hydroxylated monoclinic ZrO2 (-111) facet with 4.5 μ-OH groups per nm², surface Zr atom (bonded to 6 O, and to N of the adsorbate; 1.8 Å below the adsorbate-free surface's top heavy atom; one of 2 alike) beside reacted benzotriazole (split into C6H4N3 (on Zr) and H (on O)), adsorbate coverage of 0.75 per nm²
functional: r2SCAN+rVV10
remark: other products may be lower
shortest bond length Zr-O: 2.06 Å
longest bond length Zr-O: 2.21 Å
bond length Zr-N (to the adsorbate): 2.41 Å